Cu₂CdGeTe₂Se₂ (Fmm2), Se_Te, under the most favorable growth conditions for the defect | r2SCAN+rVV10 with HSE06 band edges | formation energy with the Fermi level at midgap: -0.03 eV
Mg₂B₂₄C (P-4n2), N_C | r2SCAN with HSE06 band edges | charge-state transition level (+/0) referenced to the VBM: 3.33 eV | charge-state transition level (+/0) under the CBM: 0.06 eV